First-principles data

Task: estimate the harmonic transition-state theory on RPBE//rev-vdW-DF2 result for the dissociation of SiCl2OC(CH3)(CHC(CH3)(O))* into acac* and SiCl2* on Si-terminated CoSi2(111) (acac: acetylacetonate).
Answer: log10 of the forward rate coefficient in s⁻¹ at 200 °C 12.2, log10 of the forward rate coefficient in s⁻¹ at 300 °C 12.6, log10 of the forward rate coefficient in s⁻¹ at 400 °C 13.0 and log10 of the backward rate constant in site⁻¹ s⁻¹ at 300 °C and unit coverages 9.7

Q: What does harmonic transition-state theory on rev-vdW-DF2 give for TiCl* + H* → Ti* + HCl* on an Al-terminated Al3Ti(110) slab (remark: this method missed its lab check on barriers; a lower minimum lies just before the saddle)?
A: The common logarithm of the rate constant of the forward reaction in s⁻¹ per site, at 200 °C and unit coverages is -10.7, the common logarithm of the rate constant of the forward reaction in s⁻¹ per site, at 300 °C and unit coverages is -6.4 and the common logarithm of the rate constant of the forward reaction in s⁻¹ per site, at 400 °C and unit coverages is -3.4.

Q: What does harmonic transition-state theory on RPBE//rev-vdW-DF2 give for the decomposition of adsorbed SiCl3I to adsorbed SiCl3 and adsorbed I on silicon-terminated TiSi(210) (indexed with b < c < a)?
A: The log10 of the forward rate coefficient in s⁻¹ at 200 °C is 8.6, the log10 of the forward rate coefficient in s⁻¹ at 300 °C is 9.3, the log10 of the forward rate coefficient in s⁻¹ at 400 °C is 9.8, the log10 of the backward rate constant in site⁻¹ s⁻¹ at 300 °C and unit coverages is -0.2 and the log10 γ at 300 °C, γ = reaction probability per gas-surface collision is -7.9.

Q: What does harmonic transition-state theory on RPBE//rev-vdW-DF2 give for the surface dissociation step Si2H6* + * → SiH3SiH2* + H* on Co/Si-terminated CoSi(100) (remark: the barrier may be too low, as DFT didn't follow the whole path; it probably has a faster way to split)?
A: The log10 of the forward rate coefficient in s⁻¹ at 200 °C is 10.9, the log10 of the forward rate coefficient in s⁻¹ at 300 °C is 11.3, the log10 of the forward rate coefficient in s⁻¹ at 400 °C is 11.5, the log10 of the backward rate constant in site⁻¹ s⁻¹ at 300 °C and unit coverages is 8.1 and the log10 γ at 300 °C, γ = reaction probability per gas-surface collision is 0.0.

Q: What does harmonic transition-state theory on RPBE//rev-vdW-DF2 give for the dissociation step *CCHCHCHC(C)CC → *CCHCHCHCC + *C2 on the (321) facet of Mo?
A: The log10 of the forward rate coefficient in s⁻¹ at 200 °C is 9.8, the log10 of the forward rate coefficient in s⁻¹ at 300 °C is 10.5, the log10 of the forward rate coefficient in s⁻¹ at 400 °C is 10.9 and the log10 of the backward rate constant in site⁻¹ s⁻¹ at 300 °C and unit coverages is 2.2.

Task: estimate the harmonic transition-state theory on RPBE//rev-vdW-DF2 result for the step in which adsorbed SiH4 and adsorbed Cl react to give adsorbed SiH3 and adsorbed HCl on W(110) (remark: only an estimate, as no saddle converged).
Answer: common logarithm of the rate constant of the forward reaction in s⁻¹ per site, at 200 °C and unit coverages -7.0, common logarithm of the rate constant of the forward reaction in s⁻¹ per site, at 300 °C and unit coverages -3.2, common logarithm of the rate constant of the forward reaction in s⁻¹ per site, at 400 °C and unit coverages -0.6 and log10 of the backward rate constant in site⁻¹ s⁻¹ at 300 °C and unit coverages 11.2

Task: estimate the harmonic transition-state theory on rev-vdW-DF2 result for AlH2(CH3)* dissociation into AlH2* and CH3* on the Al/Ir-terminated IrAl(110) surface (remark: this method missed its lab check on barriers; a bond is so stretched that an adsorbate may be little more than its pieces; the barrier may be far too high, as the path may not begin at the reactant's lowest pose).
Answer: log10 of the forward rate coefficient in s⁻¹ at 200 °C -2.8, log10 of the forward rate coefficient in s⁻¹ at 300 °C -0.3, log10 of the forward rate coefficient in s⁻¹ at 400 °C 1.5 and log10 of the backward rate constant in site⁻¹ s⁻¹ at 300 °C and unit coverages 6.0

Q: What does harmonic transition-state theory on rev-vdW-DF2 give for the splitting of surface-bound HCl into adsorbed chlorine and hydrogen atoms on Si-terminated NiSi2(111) (remark: this method missed its lab check on barriers)?
A: The log10 of the forward rate coefficient in s⁻¹ at 200 °C is 9.9, the log10 of the forward rate coefficient in s⁻¹ at 300 °C is 10.2, the log10 of the forward rate coefficient in s⁻¹ at 400 °C is 10.4, the log10 of the backward rate constant in site⁻¹ s⁻¹ at 300 °C and unit coverages is -0.4 and the log10 γ at 300 °C, γ = reaction probability per gas-surface collision is -2.0.